At the DFT-LDA level, Li2TlPb (Fm-3m, no. 225) (remark: doubtful) shows a density of states within about 0.2 eV of the Fermi level of 0.496 states/eV per atom and a mean Fermi velocity of 9.820 10⁵ m/s.
According to DFT (PBE), Fe2CoNi (P4mm, no. 99) has a density of states within about 0.4 eV of the Fermi level of 0.992 states/eV per atom, a spin polarisation near the Fermi level of -68.50 % and a largest spin moment on one atom of 2.723 μB.
At the DFT (PBEsol) level, TmFe2In (Fm-3m, no. 225) (remark: without LO-TO splitting) shows a highest zone-center phonon frequency of 190 cm-1.
According to revTPSS, BP (P63/mmc, no. 194) (remark: doubtful: it includes the strain energy of another functional's geometry) has a formation energy of 0.0 eV/atom. Experimentally, BP (cubic, F-43m) has a formation enthalpy of -29 kcal/mol (295 K, from violet phosphorus).
According to HSEsol, a 2D sheet of SnPt2Se3S3 (remark: doubtful) has an ionization energy of 6.1 eV.
At the BLYP level, Au2CuIn3Sn6 (P3m1, no. 156) (remark: doubtful: it includes the strain energy of another functional's geometry) shows a formation energy of 0.2 eV/atom.
According to PW91, Zr2CrB2 (P4/mbm, no. 127) (remark: not the ground state) has a density of states within about 0.2 eV of the Fermi level of 0.720 states/eV per atom, a spin polarisation near the Fermi level of -47.19 % and a largest spin moment on one atom of 1.493 μB.
According to PBE0, TiO2 (P3221, no. 154) (+0.8% biaxial strain in the (0001) plane) has a calculated smallest direct gap of 5.883 eV. When unstrained TiO2 (anatase, I41/amd) is measured, the smallest direct gap is 3.5 eV.